optB88-vdW run on HfSn2Te6 in R-3, at 2 GPa finished: frequency of the lowest Γ-point optical mode (negative values denote imaginary frequencies) = 41.41 cm⁻¹
PBEsol run on Al₂GeO in #122 finished: frequency of the lowest Γ-point optical mode (negative values denote imaginary frequencies) = 62.51 cm⁻¹
r2SCAN+D3(BJ) run on ordered InSe₂.₅S₀.₅ in #1, +2% uniaxial deformation along [001], cell otherwise fixed finished: frequency of the lowest Γ-point optical mode (negative values denote imaginary frequencies) = 35.36 cm⁻¹
PET-MAD-S 1.6 (machine-learned potential) run on K₂O₄W in #227 finished: frequency of the lowest Γ-point optical mode (negative values denote imaginary frequencies) = 63.08 cm⁻¹, average κL at 300 K = 1.579 W/m-K, average lattice thermal conductivity of the isotopically pure crystal at 300 K = 1.584 W/m-K
rVV10 run on P₂SSe₂ in #12, same cell size and shape as As₂SSe₂ finished: frequency of the lowest Γ-point optical mode (negative values denote imaginary frequencies) = -122.3 cm⁻¹
r²SCAN run on Al₄NP₂Sb in #115 finished: frequency of the lowest Γ-point optical mode (negative values denote imaginary frequencies) = 72.20 cm⁻¹
HSE06 run on BiCl₂Sr₂ in #139 finished: frequency of the lowest Γ-point optical mode (negative values denote imaginary frequencies) = 38.88 cm⁻¹
vdW-DF-cx run on Ag₂Cu₃Ni in #164 finished: frequency of the lowest Γ-point optical mode (negative values denote imaginary frequencies) = 46.76 cm⁻¹